Computed values

formula	case	functional	remark	result
Al$_2$O$_3$(0001) (α phase, clean surface)	O atom (bonded to H and C; donating an H bond to O) of intact adsorbed hexafluoroacetylacetone (enol), areal coverage of 0.73 per square nanometer	r2SCAN ΔSCF on r2SCAN+rVV10 geometries	its lab check passed, but had no case like this; at best metastable, as a reacted form is lower; a bond of the surface opens	core-level O 1s binding energy (from the vacuum level of the adsorbate-free surface, calibrated to one measured line) 538.73 eV; core-level O 1s binding-energy shift (relative to the substrate's own line) 3.39 eV; initial-state part of the O 1s shift (relative to the substrate's own line) 2.54 eV; final-state (screening) part of the O 1s shift (relative to the substrate's own line) 0.85 eV
a-HfO$_2$ between two TaN(001) contacts	O atom (bonded to 3 Hf at 1.99 to 2.52 Å; 4.1 Å into the amorphous HfO2 from the electrode's outer plane) in a stack	PBEsol ΔSCF on r2SCAN geometries	atoms' shifts narrowly missed their lab check; one small model of the interface; the oxide's binding energies are probably too high	core-level O 1s binding energy (from the Fermi level, calibrated to one measured line) 531.20 eV
amorphous InGaZnO4 with 6.9 OH per nm²	surface O atom (bonded to 2 Zn, and to B of the adsorbate; accepting an H bond from O; 1.2 Å below the adsorbate-free surface's top heavy atom) beside intact adsorbed BCl3, coverage 0.86 per nm²	HSE06 ΔSCF on r2SCAN+rVV10 geometries	its lab check passed, but had no case like this; one small patch, and a learned potential made the glass; the surface is metastable, as it has a lower form; a bond of the surface opens	core-level O 1s binding energy (from the vacuum level of the adsorbate-free surface, calibrated to one measured line) 535.98 eV; core-level O 1s binding-energy shift (relative to the substrate's own line) 1.45 eV
bare hexagonal La2O3(0001)	-	HSE06 ΔSCF on r2SCAN+rVV10 geometries	its lab check passed, but had no case like this; the substrate's O line converged slowly	core-level O 1s binding energy (interior line, about 5 Å deep, from the vacuum level, calibrated to one measured line) 533.09 eV
clean Ru(0001)	O atom (bonded to C and Al, and to Ru of the surface) of intact adsorbed AlMe2(OiPr), areal coverage of 0.99 per square nanometer	r2SCAN ΔSCF on r2SCAN+rVV10 geometries	its lab check passed, but had no case like this; at best metastable, as a reacted form is lower	core-level O 1s binding energy (from the Fermi level, calibrated to one measured line) 531.41 eV
α-cristobalite SiO2(101) with 4.9 single silanols per nm²	surface O atom (bonded to Si, and to Mo of the adsorbate; 0.3 Å below the adsorbate-free surface's top heavy atom) beside the adsorbed product of the step O-MoCl4* + MeOH → O-MoCl3(OMe)* + HCl (earlier: MoCl5 binds at O-H and loses Cl as HCl), coverage 0.61 per nm²	PBEsol ΔSCF on r2SCAN+rVV10 geometries	its lab check passed, but had no case like this; the product may have lower forms	core-level O 1s binding energy (from the vacuum level of the adsorbate-free surface, calibrated to one measured line) 537.38 eV; core-level O 1s binding-energy shift (relative to the substrate's own line) -0.56 eV
O-covered Mo(110) (0.50 ML, threefold sites, 2×1)	O atom (bonded to H and O; donating an H bond to O) of intact adsorbed H2O2, areal coverage of 0.89 per square nanometer	RPBE ΔSCF on r2SCAN+rVV10 geometries	at best metastable, as a reacted form is lower	core-level O 1s binding energy (from the Fermi level, calibrated to one measured line) 532.60 eV
monoclinic HfO2(001) on amorphous SiO2	mean line of the regular O atoms inside the monoclinic HfO2 in a stack	r2SCAN ΔSCF on HSE06 geometries	one small model of the interface	core-level O 1s binding energy (from the valence band maximum of monoclinic HfO2, calibrated to one measured line) 528.12 eV
monoclinic HfO$_2$($\bar{1}$11) hydroxylated to 2.3 bridged and 2.3 terminal OH groups/nm²	surface O atom (bonded to 3 Hf, and to Hf of the adsorbate; 1.3 Å below the adsorbate-free surface's top heavy atom) beside the adsorbed product of the step O-Hf(NMe2)3* → O-HfH(NMe2)2* + MeN=CH2 (earlier: Hf(NMe2)4 binds at O-H and loses NMe2 as HNMe2), areal coverage of 0.76 per square nanometer	r2SCAN ΔSCF on r2SCAN+rVV10 geometries	its lab check passed, but had no case like this; the product may have lower forms	core-level O 1s binding energy (from the vacuum level of the adsorbate-free surface, calibrated to one measured line) 535.20 eV; core-level O 1s binding-energy shift (relative to the substrate's own line) 0.00 eV; initial-state part of the O 1s shift (relative to the substrate's own line) -0.01 eV; final-state (screening) part of the O 1s shift (relative to the substrate's own line) 0.01 eV
orthorhombic Hf$_{0.5}$Zr$_{0.5}$O$_2$ film between (001)-oriented tungsten electrodes, with 6.0 extra oxygen atoms per square nanometer	O atom (bonded to 1 Al at 1.80 Å, 1 W at 2.01 Å and 1 Zr at 2.20 Å; bonded to the added Al; 1.9 Å into the orthorhombic Hf0.5Zr0.5O2 from the electrode's outer plane that the polarization points towards) at Al on Zr's site (3.1 Å into the orthorhombic Hf0.5Zr0.5O2 from the electrode's outer plane that the polarization points towards) in a stack	r2SCAN ΔSCF	atoms' shifts narrowly missed their lab check; one small model of the interface; the stack has a lower, rebuilt form; the oxide's binding energies are probably too high	core-level O 1s binding energy (from the Fermi level, calibrated to one measured line) 530.20 eV
TiN(001)/m-ZrO$_2$(010)/TiN(001) (+5.5 O/nm²)	added O atom (bonded to 5 Ti at 2.05 to 2.24 Å; 2.4 Å into the electrode from the electrode's outer plane) at interstitial O (2.4 Å into the electrode from the electrode's outer plane) in a stack	r2SCAN ΔSCF	atoms' shifts narrowly missed their lab check; one small model of the interface; includes a wider rearrangement of the stack; atoms move off their sites	core-level O 1s binding energy (from the Fermi level, calibrated to one measured line) 530.72 eV
hydroxylated ($\bar{1}$11) face of monoclinic-phase ZrO$_2$ bearing 4.5 bridging OH groups per square nanometer	surface O atom (bonded to 2 H and Zr; donating an H bond to O; 0.5 Å above the adsorbate-free surface's top heavy atom) beside reacted EtCOOH (split into C3H5O2 (on Zr) and H (on O)), areal coverage of 0.75 per square nanometer	PBEsol ΔSCF on r2SCAN+rVV10 geometries	its lab check passed, but had no case like this; other products may be lower	core-level O 1s binding energy (from the vacuum level of the adsorbate-free surface, calibrated to one measured line) 537.50 eV; core-level O 1s binding-energy shift (relative to the substrate's own line) 2.67 eV
Si(100)(2×1) with 0.5 ML OH and 0.5 ML H paired on each dimer, with OH confined to one side of the row	O atom (bonded to 2 Si of the surface) of reacted RuO4 (split into O2Ru (on Si) and 2 × O (on Si)), areal coverage of 0.85 per square nanometer	r2SCAN ΔSCF on r2SCAN+rVV10 geometries	its lab check passed, but had no case like this; other products may be lower	core-level O 1s binding energy (from the vacuum level of the adsorbate-free surface, calibrated to one measured line) 535.62 eV
clean GaAs(110)	O atom (bonded to 3 Ga of the surface) of reacted O3 (split into O2 (on As and Ga) and O (on Ga)), areal coverage of 0.74 per square nanometer	PBEsol ΔSCF on r2SCAN+rVV10 geometries	its lab check passed, but had no case like this; other products may be lower	core-level O 1s binding energy (from the vacuum level of the adsorbate-free surface, calibrated to one measured line) 535.51 eV
TiN(001)–amorphous Al$_2$O$_3$–TiN(001) junction with O added at an areal density of 5.2 nm⁻²	added O atom (bonded to 5 Ti at 2.06 to 2.25 Å; in the electrode's outer plane) at O on N's site (in the electrode's outer plane) in a stack	r2SCAN ΔSCF	atoms' shifts narrowly missed their lab check; one small model of the interface; the stack has a lower, rebuilt form; the oxide's binding energies are probably too high	core-level O 1s binding energy (from the Fermi level, calibrated to one measured line) 530.60 eV
β-Si3N4(0001) with 6.0 NH2 and 6.0 NH per nm²	O atom (bonded to C and Ti; accepting an H bond from N; one of 4 alike) of intact adsorbed Ti(OiPr)4, coverage 0.67 per nm²	PBEsol ΔSCF on r2SCAN+rVV10 geometries	its lab check passed, but had no case like this	core-level O 1s binding energy (from the vacuum level of the adsorbate-free surface, calibrated to one measured line) 534.96 eV